Computed values

According to r2SCAN+rVV10, a neutral Mo vacancy in ZrTaMo2S8 (P-6m2) (36-atom cell) has a N(E) within ~0.4 eV of EF of 0.306 states/eV per atom.
At the r2SCAN level, Fe5CoGe6 (P2/m) (remark: doubtful) shows a N(E) within ~0.4 eV of EF of 0.577 states/eV per atom, a spin polarization near the Fermi level of -8.43 % and a maximum local spin moment of 2.324 μ_B.
According to HSE06, Ag substituting for Ir in Y2IrSi (C2) (1 in 7) has a N(E) within ~0.4 eV of EF of 0.586 states/eV per atom.
According to revTPSS, a neutral Ca interstitial in CaMg8Al4 (C2/m) (26-atom cell) has a N(E) within ~0.4 eV of EF of 0.439 states/eV per atom.
At the PBEsol level, SmCuSi (P63/mmc) shows a N(E) within ~0.4 eV of EF of 2.788 states/eV per atom, a spin polarization near the Fermi level of 80.68 % and a maximum local spin moment of 5.456 μ_B.
At the PBEsol level, Hf2Ta3VC6 (C2/m) shows a N(E) within ~0.4 eV of EF of 0.327 states/eV per atom.
According to rVV10, the neutral W self-interstitial in Ta2W3S5Se5 (Cm) (30-atom simulation cell) has a N(E) within ~0.4 eV of EF of 0.268 states/eV per atom.
According to LDA, BaCo2P4 (I4/mmm) has a N(E) within ~0.4 eV of EF of 0.618 states/eV per atom.
At the r2SCAN level, an Y-for-Ca substitution in Ca2Pt3InAl4 (P-4m2) (25% Y doping) shows a N(E) within ~0.4 eV of EF of 0.469 states/eV per atom.
According to HSE06, a neutral Ir vacancy defect in LaIrAl6 (P4/mmm) (32-atom simulation cell) has a N(E) within ~0.4 eV of EF of 0.258 states/eV per atom.
At the HSE06 level, a Na-for-Pd substitution in B2 PdAl (1 in every 16 substituted) shows a N(E) within ~0.4 eV of EF of 0.274 states/eV per atom.
According to LDA, a P-for-O substitution in hexagonal zirconium monoxide (P-62m) (1 in every 18 substituted) has a N(E) within ~0.4 eV of EF of 0.115 states/eV per atom.